Computed values

Si, Bi-Sb pair (Bi_Si–Sb_Si), charge 0
functional: r2SCAN meta-GGA
remark: such values missed their lab check; one k-point can split like atoms by about 0.3 eV; the frozen core may make Si's shifts 10 to 20% too large
initial-state Si 2p core-level binding-energy shift relative to the perfect crystal, averaged over 3 atoms 6.3 Å from the defect center: -0.14 eV